First-principles data

dehydrated a-SiO2 surface carrying free OH groups (1.4 per nm²) alongside strained, exposed Si atoms, surface Si atom (bonded to 4 O, and to F of the adsorbate; 1.5 Å below the adsorbate-free surface's top heavy atom) beside intact adsorbed XeF2, at a coverage of 0.69/nm² by r2SCAN on r2SCAN+rVV10 geometries (remark: one small patch, and a learned potential made the glass; the surface is metastable, as it has a lower form; at best metastable, as a reacted form is lower) => Bader charge of Si (ground state) 3.23 e, Bader charge of Si (with the core hole, counting its charge) 3.37 e
gas-phase reaction Al(CH3)2I → Al(CH3) + CH3I by ωB97M-V//PBE0-D3(BJ) (remark: not checked against measurements) => reaction enthalpy at 298 K 311.7 kJ/mol